Simulation summary

Formula, System, Method, Remark, Result
"TiN(111), with a full layer of O in the places of the next N, after adsorbing 9.7 Cl per nm²", 0.93 nm² surface cell, r2SCAN+rVV10, "a rebuilt layer, which a real surface needn't reach", "mean Bader charge (added Cl bonded to 3 Ti, with at least one of those over 0.6 Å above it) -0.67 e; mean Cl-Ti bond length (added Cl bonded to 3 Ti, with at least one of those over 0.6 Å above it) 2.590 Å"
"rearranged form of α-cristobalite SiO2(101) with NH2, after replacing 4.9 NH2 per nm² by Cl", 1.63 nm² surface cell, r2SCAN+rVV10, "the surface is metastable, as it has a lower form", mean Bader charge (added Cl bonded to 1 Si) -0.78 e; mean Cl-Si bond length (added Cl bonded to 1 Si) 2.018 Å
"a rearranged form of hydroxylated hexagonal La2O3(0001), with OH, after adsorbing 3.3 HF per nm²", 1.20 nm² cell, r2SCAN+rVV10, "a rebuilt layer, which a real surface needn't reach", mean Bader charge (added H bonded to 1 La and 1 O) 0.59 e; mean H-La bond length (added H bonded to 1 La and 1 O) 2.659 Å; mean H-O bond length (added H bonded to 1 La and 1 O) 0.994 Å
"AlN (10-10) surface, bare before adsorption, with 19.4 × 10¹⁴ F atoms/cm² adsorbed", 0.93 nm² surface cell, r2SCAN+rVV10, "a rebuilt layer, which a real surface needn't reach", mean Bader charge (added F bonded to 2 Al) -0.91 e; mean F-Al bond length (added F bonded to 2 Al) 1.819 Å
rearranged OH-terminated amorphous Al2O3 after adsorption of 5.4 HF/nm², 1.11 nm² surface cell, r2SCAN+rVV10, "a rebuilt layer, which a real surface needn't reach; one patch of a glass that a learned potential made", mean Bader charge (added F bonded to 1 Al) -0.87 e; mean F-Al bond length (added F bonded to 1 Al) 1.764 Å
"β-Si3N4(0001) terminated by 6.0 OH and 6.0 NH per nm², after substitution of 4.0 OH per nm² by F", 1.50 nm² surface cell, r2SCAN+rVV10, the starting surface has a lower form, mean Bader charge (added F bonded to 1 Si) -0.88 e; mean F-Si bond length (added F bonded to 1 Si) 1.594 Å
rearranged configuration of clean monoclinic HfO2(001) after HBr adsorption at 5.7 molecules/nm², 1.05 nm² surface cell, r2SCAN+rVV10, "a rebuilt layer, which a real surface needn't reach", mean Bader charge (added Br bonded to 2 Hf) -0.66 e; mean Br-Hf bond length (added Br bonded to 2 Hf) 2.856 Å
Cu(110) + 11.2 H/nm² (adsorbed on the bare surface), 0.72 nm² surface cell, r2SCAN+rVV10, -, mean Bader charge (added H bonded to 3 Cu) -0.30 e; mean H-Cu bond length (added H bonded to 3 Cu) 1.725 Å
HBr-modified wurtzite ZnO(10-10) (8.9 molecules/nm² adsorbed on the clean surface), 1.34 nm² surface cell, r2SCAN+rVV10, "a rebuilt layer, which a real surface needn't reach", mean Bader charge (added H bonded to 1 O) 0.61 e; mean H-O bond length (added H bonded to 1 O) 0.979 Å
"initially bare InP(110), after adsorbing 0.7 HF per nm²", 1.47 nm² cell, r2SCAN+rVV10, -, mean Bader charge (added F bonded to 1 In) -0.75 e; mean F-In bond length (added F bonded to 1 In) 1.977 Å
"hydroxylated anatase TiO2(001), with 4.7 terminal OH per nm², after adsorbing 0.8 HCl per nm²", 1.28 nm² cell, r2SCAN+rVV10, "a rebuilt layer, which a real surface needn't reach", mean Bader charge (added H bonded to 1 O) 0.60 e; mean H-O bond length (added H bonded to 1 O) 0.966 Å
"initially bare Si0.5Ge0.5(100), with buckled dimers (p(2×2)), after adsorbing 1.6 HCl per nm²", 1.23 nm² surface cell, r2SCAN+rVV10, one random arrangement of the alloy, mean Bader charge (added Cl bonded to 1 Si) -0.79 e; mean Cl-Si bond length (added Cl bonded to 1 Si) 2.085 Å